Q: What does BEEF-vdW give for the rubidium lithium iodide RbLiI2 (space group Cmcm)?
A: The volume is 42.0 Å³/atom.

Task: estimate the PET-MAD-S 1.6 (machine-learned potential) result for Cs2WO2F4 (space group C2/m).
Answer: volume 19.0 Å³/atom

Task: estimate the MACE-MPA-0+D3(BJ) (machine-learned potential) result for the cadmium mercury zinc selenide Cd2HgZn3Se6 (space group P3m1).
Answer: volume 25.8 Å³/atom

Task: estimate the DFT-HSE06 result for the Ta-Mo-Au compound TaMoAu (space group Cmmm).
Answer: volume 16.7 Å³/atom